Computed values

Q: What does the Bethe-Salpeter equation for an X-ray absorption spectrum (on r2SCAN's bands) give for nitrosonium hexafluoroarsenate (Pa-3) (element: O)?
A: The cross-section at the first peak of the O K edge by the Bethe-Salpeter equation is 10.43 Mb.

Task: estimate the the Bethe-Salpeter equation for an X-ray absorption spectrum (on r2SCAN's bands) result for oxygen difluoride (Aea2).
Answer: cross-section at the first peak of the O K edge by the Bethe-Salpeter equation 10.64 Mb

Q: What does the Bethe-Salpeter equation for an X-ray absorption spectrum (on r2SCAN's bands) give for Ca4(O2)F6 (Cmmm)?
A: The cross-section at the first peak of the O K edge by the Bethe-Salpeter equation is 5.01 Mb.

Q: What does the Bethe-Salpeter equation for an X-ray absorption spectrum (on r2SCAN's bands) give for KOF (I4mm)?
A: The cross-section at the first peak of the O K edge by the Bethe-Salpeter equation is 7.69 Mb.

Task: estimate the the Bethe-Salpeter equation for an X-ray absorption spectrum (on r2SCAN's bands) result for Bi2NOF11 (P1).
Answer: cross-section at the first peak of the O K edge by the Bethe-Salpeter equation 10.01 Mb

Q: What does the Bethe-Salpeter equation for an X-ray absorption spectrum (on r2SCAN's bands) give for (NO)F·3HF (Cc)?
A: The cross-section at the first peak of the O K edge by the Bethe-Salpeter equation is 9.79 Mb.

Task: estimate the the Bethe-Salpeter equation for an X-ray absorption spectrum (on r2SCAN's bands) result for (OF2)(PF5) (P-1) (remark: at one of O's 2 sites).
Answer: cross-section at the first peak of the O K edge by the Bethe-Salpeter equation 10.09 Mb

Q: What does the Bethe-Salpeter equation for an X-ray absorption spectrum (on r2SCAN's bands) give for Lu3Ga5O12 (Ia-3d)?
A: The cross-section at the first peak of the O K edge by the Bethe-Salpeter equation is 1.64 Mb.

Q: What does the Bethe-Salpeter equation for an X-ray absorption spectrum (on r2SCAN's bands) give for nitrosonium hexafluorophosphate (Pa-3)?
A: The cross-section at the first peak of the O K edge by the Bethe-Salpeter equation is 10.45 Mb.

Q: What does the Bethe-Salpeter equation for an X-ray absorption spectrum (on r2SCAN's bands) give for CaP3NOF18 (P3)?
A: The cross-section at the first peak of the O K edge by the Bethe-Salpeter equation is 9.98 Mb.

Task: estimate the the Bethe-Salpeter equation for an X-ray absorption spectrum (on r2SCAN's bands) result for cesium bismuth oxide (CsBiO3) (P6_3/mmc).
Answer: cross-section at the first peak of the O K edge by the Bethe-Salpeter equation 3.02 Mb

Task: estimate the the Bethe-Salpeter equation for an X-ray absorption spectrum (on r2SCAN's bands) result for K4Hf2(O2)F10 (C2/m).
Answer: cross-section at the first peak of the O K edge by the Bethe-Salpeter equation 6.02 Mb

Task: estimate the the Bethe-Salpeter equation for an X-ray absorption spectrum (on r2SCAN's bands) result for RbHfNOF6 (P3m1).
Answer: cross-section at the first peak of the O K edge by the Bethe-Salpeter equation 9.24 Mb

Task: estimate the the Bethe-Salpeter equation for an X-ray absorption spectrum (on r2SCAN's bands) result for CaCuOI2 (P-3m1).
Answer: cross-section at the first peak of the O K edge by the Bethe-Salpeter equation 5.36 Mb

Task: estimate the the Bethe-Salpeter equation for an X-ray absorption spectrum (on r2SCAN's bands) result for Ag2NOF7 (C2).
Answer: cross-section at the first peak of the O K edge by the Bethe-Salpeter equation 9.04 Mb

Task: estimate the the Bethe-Salpeter equation for an X-ray absorption spectrum (on r2SCAN's bands) result for MgAlNOF6 (Ima2).
Answer: cross-section at the first peak of the O K edge by the Bethe-Salpeter equation 6.45 Mb

Task: estimate the the Bethe-Salpeter equation for an X-ray absorption spectrum (on r2SCAN's bands) result for tungsten oxytetrachloride (I4).
Answer: cross-section at the first peak of the O K edge by the Bethe-Salpeter equation 4.22 Mb

Q: What does the Bethe-Salpeter equation for an X-ray absorption spectrum (on r2SCAN's bands) give for Rb4Hf2(O2)F10 (Pnnm)?
A: The cross-section at the first peak of the O K edge by the Bethe-Salpeter equation is 5.99 Mb.

Task: estimate the the Bethe-Salpeter equation for an X-ray absorption spectrum (on r2SCAN's bands) result for B3O3F3 (R-3c).
Answer: cross-section at the first peak of the O K edge by the Bethe-Salpeter equation 3.00 Mb